Simulation summary

According to PBEsol0, trigonal AgCuF6 (P312) has a calculated largest spacing between adjacent energy levels near the Fermi level of 2.961 eV, a calculated electronic gap between occupied and empty levels of 2.961 eV and a largest single-site spin moment (m_max) of 1.242 μB.